Calculated properties

Calculations on SrCa2SiO in P4/mmm with r²SCAN yield an ε2^inter(3 eV) of 10 and an ε2^inter(5 eV) of 4.5. Calculations on TiTaIn2 in P4/mmm with r²SCAN yield an ε2^inter(3 eV) of 14 and an ε2^inter(5 eV) of 13. With r²SCAN, we obtain for V2B in Fddd an ε2^inter(3 eV) of 19 and an ε2^inter(5 eV) of 14. Calculations on LaRhTl in P-62m with r²SCAN yield an ε2^inter(3 eV) of 11 and an ε2^inter(5 eV) of 7.3. With r²SCAN, we obtain for Mg4RhGa in C2/c an ε2^inter(0.5 eV) of 126, an ε2^inter(0.75 eV) of 87, an ε2^inter(1 eV) of 59, an ε2^inter(1.25 eV) of 39, an ε2^inter(1.5 eV) of 29 and an ε2^inter(2 eV) of 18. Calculations on Mg3RhCu in Cmcm with r²SCAN yield an ε2^inter(0.5 eV) of 100, an ε2^inter(0.75 eV) of 46, an ε2^inter(1 eV) of 22, an ε2^inter(1.25 eV) of 13, an ε2^inter(1.5 eV) of 11 and an ε2^inter(2 eV) of 11. With r²SCAN, we obtain for Pd4CuSb in C2/m an ε2^inter(3 eV) of 9.6 and an ε2^inter(5 eV) of 5.8. With r2SCAN+rVV10, we obtain for Nb2RhSe6 in C2/m an ε2^inter(3 eV) of 10 and an ε2^inter(5 eV) of 11. With r²SCAN, we obtain for Sr2AgZn6Al in C2/m an ε2^inter(3 eV) of 8.0 and an ε2^inter(5 eV) of 3.8. With r²SCAN, we obtain for PtCu2Zn8 in Imm2 an ε2^inter(3 eV) of 14 and an ε2^inter(5 eV) of 4.6. With r²SCAN, we obtain for Hf2SeS2 in Immm an ε2^inter(3 eV) of 7.3 and an ε2^inter(5 eV) of 6.7. With r²SCAN, we obtain for SrNi2Ge in P63/mmc an ε2^inter(3 eV) of 6.1 and an ε2^inter(5 eV) of 4.7. With r2SCAN+rVV10, we obtain for NaCl-type YBi an ε2^inter(3 eV) of 13 and an ε2^inter(5 eV) of 8.2. With r²SCAN, we obtain for SrNiCuGa in R3m an ε2^inter(3 eV) of 6.0 and an ε2^inter(5 eV) of 4.4. With r²SCAN, we obtain for Lu4CoB13 in P4/mnc an ε2^inter(0.5 eV) of 54, an ε2^inter(0.75 eV) of 38, an ε2^inter(1 eV) of 30, an ε2^inter(1.25 eV) of 31, an ε2^inter(1.5 eV) of 19 and an ε2^inter(2 eV) of 13. With r²SCAN, we obtain for β-Nb2C an ε2^inter(0.5 eV) of 63, an ε2^inter(0.75 eV) of 41, an ε2^inter(1 eV) of 30, an ε2^inter(1.25 eV) of 28, an ε2^inter(1.5 eV) of 25 and an ε2^inter(2 eV) of 25. Calculations on V6Ga2Al in P-1 with r²SCAN yield an ε2^inter(0.5 eV) of 72, an ε2^inter(0.75 eV) of 49, an ε2^inter(1 eV) of 41, an ε2^inter(1.25 eV) of 34, an ε2^inter(1.5 eV) of 31 and an ε2^inter(2 eV) of 24. With r²SCAN, we obtain for HfRhP in Pnma an ε2^inter(3 eV) of 17 and an ε2^inter(5 eV) of 9.6. With r²SCAN, we obtain for LaNi2Cu in R-3m an ε2^inter(0.5 eV) of 33, an ε2^inter(0.75 eV) of 39, an ε2^inter(1 eV) of 21, an ε2^inter(1.25 eV) of 28, an ε2^inter(1.5 eV) of 22 and an ε2^inter(2 eV) of 17. With r²SCAN, we obtain for Y6AlSe3S2 in C2/m an ε2^inter(0.5 eV) of 42, an ε2^inter(0.75 eV) of 23, an ε2^inter(1 eV) of 15, an ε2^inter(1.25 eV) of 13, an ε2^inter(1.5 eV) of 11 and an ε2^inter(2 eV) of 6.7. Calculations on Y2AgAl8 in P4/mmm with r²SCAN yield an ε2^inter(3 eV) of 21 and an ε2^inter(5 eV) of 7.3. Calculations on Zr2Ni2Zn in P4/mbm with r²SCAN yield an ε2^inter(0.5 eV) of 76, an ε2^inter(0.75 eV) of 56, an ε2^inter(1 eV) of 42, an ε2^inter(1.25 eV) of 31, an ε2^inter(1.5 eV) of 25 and an ε2^inter(2 eV) of 19. With r²SCAN, we obtain for ScWSi in Pnma an ε2^inter(0.5 eV) of 32, an ε2^inter(0.75 eV) of 24, an ε2^inter(1 eV) of 26, an ε2^inter(1.25 eV) of 25, an ε2^inter(1.5 eV) of 23 and an ε2^inter(2 eV) of 20. Calculations on Cs2Au3Sb4 in Fmmm with r2SCAN+rVV10 yield an ε2^inter(0.5 eV) of 3.8, an ε2^inter(0.75 eV) of 4.3, an ε2^inter(1 eV) of 8.8, an ε2^inter(1.25 eV) of 9.0, an ε2^inter(1.5 eV) of 7.6 and an ε2^inter(2 eV) of 11.